DFT results

formula	symmetry	case	theory	remark	result
hydrogen grain boundary diffusion in fcc rhodium at the Σ9 (114)[1-10] symmetric tilt GB	-	-	DFT-PBEsol	the same calculation in r2SCAN missed its lab check	activation energy including any defect formation (along [1-10]) 0.21 eV; activation energy including any defect formation (along [22-1]) 0.71 eV; activation energy in the easiest direction minus the bulk's -0.28 eV; activation energy in the easiest direction minus the bulk's, plus the segregation energy -0.47 eV
fluorite calcium difluoride	-	Cr(i) migration, path: the lowest for long-range travel, charge +3	DFT-PBEsol	not checked against measurements	migration barrier 1.97 eV; migration volume (positive if pressure raises the barrier) 6.2 Å³
monoclinic HfO2	P21/c	Ba on Hf's site next to a vacancy of O, on the O site with 3 Hf neighbours at a mean 2.08 Å, net spin 1 μB at charge -1 and 0 μB at charge -2	DD-r2SCAN	such barriers missed their lab check, and real ones can be far lower	classical capture barrier from the configuration-coordinate curves (electron capture at charge -1) 0.00 eV; Marcus capture barrier (electron capture at charge -1) 0.00 eV
pseudomorphic Si0.5Ge0.5 on Si(001)	-	Si atom (bonded to 3 Si at 2.35 to 2.39 Å; 2.1 Å from the defect's centre; 0.7 Å into the Si0.5Ge0.5 from the interface) at a Si vacancy (charge -1; spin moment 1 μB; 2.1 Å into the Si0.5Ge0.5 from the interface) in a stack	PBEsol ΔSCF on HSE06 geometries	atoms' shifts narrowly missed their lab check; one small model of the interface; includes a move of the unpaired electrons, which photoemission may not show; the frozen core made Si's shifts 12% too large in test molecules	final-state (screening) part of the Si 2p shift (relative to the same atom without the defect) -0.42 eV
(111) surface of diamond covered with hydrogen except at the reaction site	-	reaction SiH2(g) → SiH2* (addition to dangling bonds; the Si atom bridges the two sites) at two neighbouring top atoms (bare C and bare C), cell cross-section 0.88 nm² parallel to the surface	HSE06-D3(BJ)//r2SCAN+rVV10	r2SCAN+rVV10 missed its lab check on barriers; a lower path may exist; a spin crossing wasn't calculated; a structure isn't fully relaxed; its electronic state is in doubt	transition-state energy (relative to the separated reactants) -2.84 eV
Ge (germanium)	Fd-3m	ordered alloy with Ti substituting for 1 of 16 Ge atoms, neutral Ge15Ti supercell, space group F-43m, (111)[11-2] shear, all other stress components relaxed	DFT-PBEsol	the structure may change to another form before the highest stress	true shear stress (at 13.1% shear strain) 2.58 GPa; true shear stress (at 14% shear strain) 2.61 GPa; true shear stress (at 17.5% shear strain) 2.92 GPa; true shear stress (at 21% shear strain) 3.17 GPa; true shear stress (at 24.5% shear strain) 3.31 GPa; true shear stress (at 28% shear strain) 3.36 GPa
amorphous SiO2 with 2.1 OSiMe3 and 2.1 OH per nm²	-	surface O atom (bonded to H and Si, and to Hf of the adsorbate; donating an H bond to O; 2.7 Å below the adsorbate-free surface's top heavy atom; one of 2 alike) beside intact adsorbed HfBr4, coverage 0.69 per nm²	HSE06 ΔSCF on r2SCAN+rVV10 geometries	its lab check passed, but had no case like this; one small patch, and a learned potential made the glass; the surface is metastable, as it has a lower form	core-level O 1s binding energy (from the vacuum level of the adsorbate-free surface, calibrated to one measured line) 538.12 eV; core-level O 1s binding-energy shift (relative to the substrate's own line) 0.58 eV
protonolysis reaction IrCl(CO)3 + CH3CH(CH3)OH → Ir(CH3CH(CH3)O)(CO)3 + HCl in the gas phase	-	-	ωB97M-V//ωB97X-D3(BJ)	this method missed its lab check on transition metals' reaction enthalpies	reaction enthalpy at 298 K 88.3 kJ/mol; Gibbs energy of reaction at 100 °C and 1 bar 99.4 kJ/mol; Gibbs energy of reaction at 200 °C and 1 bar 102.9 kJ/mol; Gibbs energy of reaction at 300 °C and 1 bar 106.4 kJ/mol; Gibbs energy of reaction at 400 °C and 1 bar 109.9 kJ/mol
indium zinc oxide (amorphous, 1 In per 3 Zn)	-	O atom (bonded to 1 In and 3 Zn; 3.03 Å from the defect) at interstitial H (charge +1; as a hydroxyl; nearest metals Zn at 2.3 Å, Zn at 2.4 Å, In at 2.7 Å, Zn at 2.9 Å and Zn at 3.2 Å)	DFT-r2SCAN	not checked against measurements; a learned potential made the glass; includes a lasting rearrangement of the glass; without the cell's charged background, about 0.2 eV higher per unit of positive charge; with the core hole its sign may differ	initial-state O 1s binding-energy shift (relative to its element's mean in the defect-free film) 0.42 eV; initial-state O 1s binding-energy shift (relative to the same atom without the defect) 0.15 eV
Mg substituting for Ni at the Σ3 (111)[1-10] symmetric tilt grain boundary in CsCl-type NiAl	-	solute coverage of 1.76 nm⁻²	DFT-r2SCAN	-	shortest Mg-Al distance 2.61 Å; shortest Mg-Ni distance 2.71 Å; Bader charge of the Mg solute 1.57 e; expansion normal to the boundary, relative to the clean one 0.07 Å
corundum (aluminium oxide)	-	Pd interstitial defect, most stable configuration on the diffusion path	DFT-r2SCAN	not checked against measurements	relaxation volume (charge +2, Fermi level at the valence band top) 18.2 Å³; relaxation volume (charge +2, Fermi level at the conduction band bottom) 34.1 Å³
(0001) face of beta-Si3N4 bearing 6.0 NH2 and 6.0 NH species per square nanometre	-	C atom (in a molecule with no bond to the surface; bonded to 2 C and 2 Co) of intact adsorbed dicobalt hexacarbonyl tert-butylacetylene, 0.67 nm⁻² coverage	HSE06 ΔSCF on r2SCAN+rVV10 geometries	its lab check passed, but had no case like this; less sure, as electrons probably drifted into a level that the hole pulls down	core-level C 1s binding energy (from the vacuum level of the adsorbate-free surface, calibrated to one measured line) 289.34 eV
*N2O → *N2 + *O on PF3*-precovered Ir(111), 2.9 PF3* nm⁻²	-	1.03 nm² of surface per periodic cell	harmonic transition-state theory on RPBE//rev-vdW-DF2	-	log10 of the backward rate constant in s⁻¹ (300 °C, per site at unit coverages) -7.9; log10 of the reaction probability per collision from the gas (300 °C, if the layer doesn't block it) -7.2
MoBr4* + Si* → MoBr3* + SiBr* at the Si-terminated (110) facet of Mo3Si with 17.7 Si per nm² already preadsorbed	-	1.35 nm² of surface per periodic cell	harmonic transition-state theory on rev-vdW-DF2	this method missed its lab check on clean surfaces' barriers; the surface itself rearranges; the barrier may be too high, as the path starts above the reactants' lowest state; the search may have missed a lower arrangement of the layer; a lower path, on which other bonds change too, may exist; the barrier may be too low, as DFT didn't follow the whole path; DFT didn't follow the whole path	log10 of the forward rate constant in s⁻¹ (200 °C, per site at unit coverages) 1.4; log10 of the forward rate constant in s⁻¹ (300 °C, per site at unit coverages) 3.4; log10 of the forward rate constant in s⁻¹ (400 °C, per site at unit coverages) 4.8
bare anatase TiO2(101)	-	F atom (bonded to Ti of the surface; F-surface Ti 1.77 Å) of reacted XeF2 (split into Xe (with no bond to the surface) and 2 × F (on Ti)), coverage 0.86 per nm²	r2SCAN ΔSCF on r2SCAN+rVV10 geometries	its lab check passed, but had no case like this; other products may be lower	core-level F 1s binding energy (from the vacuum level of the adsorbate-free surface, calibrated to one measured line) 689.29 eV
the reaction MoO2I2* → MoO2I* + I* on Mo(110) precovered with 8.9 C per nm²	-	1.12 nm² cell	optB88-vdW//rev-vdW-DF2	this method puts whole depositions too far uphill; the surface itself rearranges; the layer rearranges into a higher form than its reference, and a lower one may exist; it may split as it lands; the layer has a lower arrangement that the search missed; may include a further rebuilding of the surface	reaction energy (each species adsorbed separately) -0.22 eV